[BEEF-vdW] tetragonal CSb2Sc4 [I4/mmm], Sn_Sb center, substitution level 1/10: DOS within ~0.4 eV of E_F = 0.744 states/eV per atom
[HSE06] CoPd2GeSb7 [P1]: DOS within ~0.4 eV of E_F = 0.320 states/eV per atom
[HISS] monoclinic B4Mo2Zr [C2/m], W_Mo center, substitution level 1/10: DOS within ~0.4 eV of E_F = 0.249 states/eV per atom
[r2SCAN+D3(BJ)-ATM] orthorhombic Al5PRu6 [Immm], neutral Al_Ru center (next to 6 Al, 2 P and 6 Ru), 24-atom supercell: DOS within ~0.4 eV of E_F = 0.256 states/eV per atom
[r²SCAN] tetragonal InSr2 [I4/mmm], neutral Va_Sr center, 27-atom supercell: DOS within ~0.4 eV of E_F = 0.716 states/eV per atom
[HSEsol] rhombohedral AuNi2Sn4 [R-3m], Cd_Au center, substitution level 1/4: DOS within ~0.4 eV of E_F = 0.297 states/eV per atom
[r²SCAN] orthorhombic HgO6PdRh2 [Cmmm], Cl_O center (2-fold site), substitution level 1/18: DOS within ~0.4 eV of E_F = 0.603 states/eV per atom
[HSE06] tetragonal AuLaYZn [P4mm], neutral Va_Y center, 32-atom supercell: DOS within ~0.4 eV of E_F = 0.622 states/eV per atom
[HSEsol] Ni2Ge [P63/mmc] (remark: doubtful: the cells may be in different spin or electronic states, so their differences needn't come from the stated change): DOS within ~0.4 eV of E_F = 0.376 states/eV per atom
[GGA-PBEsol] BaMg6Zn4 [P-6m2]: DOS within ~0.4 eV of E_F = 0.411 states/eV per atom
[r²SCAN] trigonal Co2F6Fe [P-31m], Al_Co center, substitution level 1/6 (remark: doubtful: the cells may differ in a second way, such as a distortion that only some of them made, so their differences needn't come from the stated change): DOS within ~0.4 eV of E_F = 0.327 states/eV per atom, spin polarization ratio near the Fermi energy = -14.39 %
[rVV10] orthorhombic MoS3TaTe [Imm2]: DOS within ~0.4 eV of E_F = 0.347 states/eV per atom
[TM] monoclinic Nb4Ni9Ti2 [Cm]: DOS within ~0.4 eV of E_F = 0.968 states/eV per atom
[HSE06] trigonal HfS6TaZr [P3m1], Nb_Ta center, substitution level 1/4: DOS within ~0.4 eV of E_F = 0.219 states/eV per atom
[AM05] L12 NbRh3: DOS within ~0.4 eV of E_F = 0.633 states/eV per atom
[HSE06] Sc4InGeC2 [P-6m2], neutral Ge interstitial, 32-atom cell: DOS within ~0.4 eV of E_F = 0.261 states/eV per atom
[r2SCAN+rVV10+SOC] WMo9Ge6 [C2]: DOS within ~0.4 eV of E_F = 0.639 states/eV per atom
[r2SCAN-L] hexagonal Ni5Si3 [P63/mcm], vanadium replacing nickel (8-fold site), substitution level 1/20: DOS within ~0.4 eV of E_F = 0.394 states/eV per atom
[HSE06] tetragonal AgCuSb [P4/nmm], Pb_Sb center, substitution level 1/8: DOS within ~0.4 eV of E_F = 0.266 states/eV per atom
[GGA-PBEsol] Mn2FeGe [P4/mmm], Ti substituting for Mn, 1 in 16: DOS within ~0.4 eV of E_F = 0.812 states/eV per atom, spin polarization ratio near the Fermi energy = 15.76 %, net spin magnetic moment per cell = 43.78 μ_B, largest single-site spin moment (m_max) = 2.106 μ_B
[r2SCAN+rVV10] Ba2CoZnN [P4/mmm], Fe substituting for Zn, 1 in 6 (remark: doubtful): DOS within ~0.4 eV of E_F = 0.592 states/eV per atom, spin polarization ratio near the Fermi energy = -14.67 %, net spin magnetic moment per cell = 4.171 μ_B, largest single-site spin moment (m_max) = 2.961 μ_B
[rev-vdW-DF2] ZrSnS2Te2 [P-3m1], neutral Te vacancy, 24-atom cell: DOS within ~0.4 eV of E_F = 0.438 states/eV per atom
[GGA-PBEsol] Ca5Zn3 [Fmmm], Ga substituting for Zn (site 2 of 3), 1 in 12: DOS within ~0.4 eV of E_F = 0.901 states/eV per atom
[r²SCAN] orthorhombic Co6LiNi2Zr6 [Immm]: DOS within ~0.4 eV of E_F = 0.937 states/eV per atom, Zr2Co2Li–Zr2Co2Ni mixing energy (Immm endmembers as reference) = -1.309 meV per atom
[r²SCAN] tetragonal Ga2LaSc [P4/mmm]: DOS within ~0.4 eV of E_F = 0.579 states/eV per atom
[HSE06] rhombohedral Mo2Ta3 [R-3m], neutral Va_Ta center (next to 6 Mo and 8 Ta), 35-atom supercell: DOS within ~0.4 eV of E_F = 0.687 states/eV per atom
[HSE06] Hf2Mn3Fe [R-3m], neutral Mn-on-Hf antisite, 24-atom cell (remark: doubtful: the average over energy may be far from the value at the Fermi level itself, and can even change the other way): DOS within ~0.4 eV of E_F = 0.389 states/eV per atom
[LDA] tetragonal AuNiPd2 [P4/mmm]: DOS within ~0.4 eV of E_F = 1.228 states/eV per atom, spin polarization ratio near the Fermi energy = -47.50 %, largest single-site spin moment (m_max) = 0.864 μ_B
[AM05] tetragonal Al2CuRh3 [P4/mmm]: DOS within ~0.4 eV of E_F = 0.606 states/eV per atom
[MS-B86bl] orthorhombic In3MgRhSc [Pmma], Hf_Sc center, substitution level 1/4: DOS within ~0.4 eV of E_F = 0.323 states/eV per atom
[LDA] cubic SbU [Pm-3m]: DOS within ~0.4 eV of E_F = 2.809 states/eV per atom, spin polarization ratio near the Fermi energy = 70.66 %, largest single-site spin moment (m_max) = 2.157 μ_B; vs lab value: SbU (Fm-3m): ordered moment 2.82 μB (for U, antiferromagnetic)
[MS0] orthorhombic Co3In2Ni3 [Fmmm]: DOS within ~0.4 eV of E_F = 0.635 states/eV per atom, spin polarization ratio near the Fermi energy = -43.50 %, largest single-site spin moment (m_max) = 1.840 μ_B